Computed values

When the (001) surface of OsO2 (P42/mnm) (11.2 Å film) is calculated with PW91, the surface formation energy is 2.06 J/m^2.

When a neutral P vacancy in In4As3P (P-43m) (32-atom cell, from the pure elements) is calculated with SevenNet-0 (machine-learned potential), the defect formation enthalpy ΔHf is 1.45 eV.

We ran PW91 on neutral Sr on the Cs site in Sr2CsAsCl2 (P-6m2) (24-atom supercell, referenced to the pure elements) (remark: doubtful: it includes the strain energy of another functional's geometry) and found that its defect formation enthalpy ΔHf is 1.19 eV.

When the (11-20) surface of ThPd2H2 (P6/mmm) (9.2 Å film) is calculated with DFT (r2SCAN), the surface formation energy is 1.16 J/m^2.

We ran DFT (PBEsol) on GaAlAg2Te4 (I-4) and found that its speed of sound (longitudinal, polycrystalline) is 3.582 km/s, its S-wave velocity of the polycrystalline material is 1.766 km/s and its θD from the mean sound velocity is 190.2 K.

We ran HSEsol on a neutral vacancy on the Se sublattice (site 1 of 5) in a sheet of Sn3SSe5 (27-atom supercell) and found that its calculated widest gap in the density of states around EF is 0.951 eV and its calculated E_gap (HOMO-LUMO) is 0.951 eV.

We ran DFT (PBEsol) on the (100) surface of AgLaSb2 (P4/nmm) (film 6.6 angstroms in thickness) and found that its mean nearest-neighbour (NN) spacing is 2.941 Å, its film thickness t from the outermost nuclear positions is 4.943 Å and its minimum interatomic distance is 2.718 Å.

We ran SevenNet-l3i5 (machine-learned potential) on the (0001) surface of Co9MoTa2 (R-3m) (film 12.3 angstroms in thickness) and found that its surface formation energy is 2.16 J/m^2.

We ran DFT (PBEsol) on a neutral vacancy on the N sublattice in WC-type TaN (36-atom supercell) and found that its mean outward displacement of first-shell atoms from the defect site is 0.007 Å and its max. displacement of host atoms is 0.009 Å.

When the (110) surface of B2 CoFe (Pm-3m) (12.1 Å film) is calculated with DFT (r2SCAN), the N(E) within ~0.2 eV of EF is 0.362 states/eV per atom, the spin polarisation of the electronic states near the Fermi level is -34.34 % and the highest spin moment of any atom is 3.140 μB.

When Si3Ge2Sn (Cm) is calculated with DFT (r2SCAN), the calculated E_gap is 0.28 eV.

When a Bi-on-Sn substitution (site 2 of 2) in Sn2PbO3 (P21/m) (1 in every 8 substituted) is calculated with DFT (LDA), the N(E) within ~0.4 eV of EF is 0.090 states/eV per atom.